Simulation summary

## pristine TiN (100) facet, S atom (in FS; bonded to F, and to 2 Ti of the surface) of reacted SF4 (split into FS (on Ti) and 3 × F (on Ti)), at a coverage of 0.86/nm²
r2SCAN+rVV10 results
remark: other products may be lower
interatomic distance between bonded S and F atoms: 1.66 Å
shortest adsorbate–surface S–Ti distance: 2.46 Å
maximum S–Ti bond distance to the substrate: 2.57 Å
Δz above the uppermost heavy atom of the adsorbate-free surface: 1.9 Å